Simulation summary

r2SCAN run on S-doped Σ5 (001) twist grain boundary of fcc Ir, substituting for Ir, 2.71 solute atoms per nm² (remark: the solute changed the boundary's structure) finished: shortest S-Ir distance = 2.20 Å, Bader charge of the S solute = -0.24 e, expansion normal to the boundary, relative to the clean one = 0.02 Å
HSE06 ΔSCF on r²SCAN+rVV10 geometries run on bare monoclinic HfO2(001), surface O atom (bonded to 2 Hf, and to C of the adsorbate; 0.1 Å above the adsorbate-free surface's top heavy atom; O-Hf 2.41 to 2.43 Å, O-adsorbate C 1.24 Å) beside reacted hexafluorobutadiene (split into C4F4 (on Hf and O) and 2 × F (on Hf)), coverage 0.95 per nm² (remark: its lab check passed, but had no case like this; the surface is metastable, as it has a lower form; other products may be lower; less sure, as electrons probably drifted into a level that the hole pulls down) finished: core-level O 1s binding energy (from the vacuum level of the adsorbate-free surface, calibrated to one measured line) = 539.35 eV, core-level O 1s binding-energy shift (relative to the substrate's own line) = 3.31 eV
r²SCAN+rVV10 run on bare GaN(10-10), reaction WF6 → WF5* + F* (dissociative adsorption), 0.99 nm² cell finished: zero-point correction to the adsorption energy before reaction = 0.03 eV, zero-point correction to the reaction energy (from the separated reactants to the product) = 0.01 eV
PBEsol ΔSCF on HSE06 geometries run on Si0.5Ge0.5 grown pseudomorphically on Si(001), Ge atom (bonded to 2 Si at 2.42 to 2.47 Å and 1 Ge at 2.45 Å; 2.1 Å from the defect's centre; 6.4 Å into the Si0.5Ge0.5 from the interface) at a Ge vacancy (charge -1; spin moment 1 μB; 7.8 Å into the Si0.5Ge0.5 from the interface) in a stack (remark: atoms' shifts narrowly missed their lab check; one small model of the interface) finished: initial-state part of the Ge 2p shift (relative to the same atom without the defect) = -0.54 eV, final-state (screening) part of the Ge 2p shift (relative to the same atom without the defect) = -0.19 eV
r²SCAN with HSE06 band edges run on cubic Al3InP4 (P-43m), palladium interstitial, an ordered alloy (remark: a lower state may be missing; such peaks were too low in GaN) finished: emission peak if radiative (electron capture at charge +1) = 1.91 eV
RPBE//rev-vdW-DF2 run on dissociation of adsorbed AlH(CH3)2 into adsorbed Al(CH3)2 and H on the Br-covered, Al-terminated Al3Ta(110) surface (7.2 Br nm⁻²), 1.4 nm² cell (remark: the layer has a lower arrangement that the search missed; the barrier may be too high, as the path starts above the reactants' lowest state; the saddle has no imaginary mode on a rigid slab; the surface itself rearranges; counts from the reactant's rearranged layer; the top may be too high, as its layer is in a higher form than the reactant's; may include a further rebuilding of the surface; any barrier to entering the layer is left out) finished: energy of the transition state relative to the gas-phase reactant = 1.18 eV
rev-vdW-DF2 run on reaction SiH3N(CH3)2* → N(CH3)2* + SiH3* on Si-terminated MnP-type RhSi(011) (axes b < a < c) precovered with 3.8 PF3 per nm², 1.58 nm² cell (remark: this method missed its lab check on clean surfaces' barriers; the layer rearranges into a higher form than its reference, and a lower one may exist; an adsorbed state may be short-lived; it may split as it lands; the barrier may be far too high, as the path may not begin at the reactant's lowest pose; only an estimate, as no saddle converged) finished: activation barrier from the adsorbed reactant = 0.40 eV
rev-vdW-DF2 run on atomic O adsorbed on Si-terminated Mo3Si(110) precovered with 8.9 O per nm², 1.35 nm² cell (remark: the surface itself rearranges; the layer has a lower arrangement that the search missed) finished: net Bader charge on the adsorbate = -1.58 e, highest harmonic wavenumber of the adsorbate = 574 cm-1
r2SCAN run on amorphous In-Ga-Zn oxide (In:Ga:Zn = 1:3:2), Ga atom (neighbours O at 1.87, 1.91, 1.94 and 1.96 Å; H at 1.82 Å; nearest metal Zn at 3.11 Å; 1.82 Å from the defect) at interstitial H (charge -1; as H on metal; nearest metals Ga at 1.8 Å, In at 2.1 Å, Ga at 2.5 Å, Zn at 2.6 Å and Ga at 2.6 Å) (remark: such values missed their lab check; a learned potential made the glass; usually not the lowest form at this charge) finished: quadrupole coupling C_Q of ⁷¹Ga = 16.4 MHz, field-gradient asymmetry η = 0.45
r²SCAN+rVV10 run on one Na atom on free-standing graphene with a single C vacancy under 4% biaxial tensile strain (remark: not checked against measurements) finished: barrier to pass through the sheet from where it lands = 3.93 eV
r²SCAN+rVV10 on rev-vdW-DF2 geometries run on bare α-Al2O3(1-102), ordered monolayer of the carboxylic acid C9H18O2 (R-COOH → RCOO* + H*, R = octyl, H* on a surface anion), 4.11 molecules per nm², 1 per cell (remark: this kind of calculation missed its lab check; such changes were mostly too negative) finished: change in work function on coating (the step in the vacuum level, with no band bending) = -1.44 eV
r²SCAN with semicore states run on amorphous-phase Ga2O3, Ga atom (bonded to 4 O at 1.80 to 1.90 Å) (the lower in coupling of 2 such), defect-free, quenched sample 8 (remark: such values missed their lab check; a learned potential made the glass; the sign means little, as η is near 1) finished: quadrupole coupling C_Q of ⁷¹Ga = 19.9 MHz
r²SCAN+rVV10 run on polar orthorhombic (Pca21) Hf0.5Zr0.5O2 with Ga on 3.12% of the cation sites and F on 1.56% of the anion sites, stress-free, one quasi-random Zr16Hf15GaO63F cell, single domain, axis 1 the long one and 3 along the polarization as counted from fluorite (remark: not checked against measurements) finished: piezoelectric constant e33 = -1.56 C/m², piezoelectric constant e31 = -1.84 C/m², piezoelectric constant e32 = -1.69 C/m², piezoelectric constant e15 = -0.33 C/m², piezoelectric constant e24 = 0.68 C/m²
RPBE run on Pt/Cu(100) (single adatom, 3% biaxial tensile strain) (remark: the same calculation in r2SCAN+rVV10 missed its lab check on metal adatoms) finished: adsorption energy from the free atom (negative if bound) = -4.464 eV
r2SCAN run on WO3 (P21/c), As on O's site, on the 4e site with 2 W neighbours at a mean 1.91 Å finished: distance from the As atom to its nearest neighbour, O (charge +7) = 1.80 Å, displacement of the As atom from the lattice site (charge +7) = 2.11 Å
DD-RSH-CAM run on orthorhombic lead(II) zirconate, chromium substituting for zirconium (remark: this charge state isn't settled) finished: distance from the Cr atom to its nearest neighbour, O (charge -4) = 1.96 Å, displacement of the Cr atom from the lattice site (charge -4) = 0.81 Å